DFT results

Crystal; Space group; Theory; Remark; Surface formation energy [J m-2]
Cr1 Fe3 O8 Zn2(02-21); R-3m, rhombohedral; r2SCAN+U; may be polar; 1.50